DFT results

When H at an interstitial site next to H at an interstitial site in monoclinic zirconia (charge +1, spin 1/2, about C1 symmetry, nucleus: Zr with 7 O at 2.07 to 2.27 Å, 3.25 Å from the atom with the most spin) is calculated with PBEsol on HSE06 geometries (remark: hardly checked against measurements for such a metal; this charge is never the stable one; much of the isotropic part may be the PAW potential's error; the isotropic part is numerically unsure by about 3 MHz; the orbital term is left out, and may be large; the isotropic part lacks core polarization), the isotropic ⁹¹Zr hyperfine coupling a is 18.6 MHz.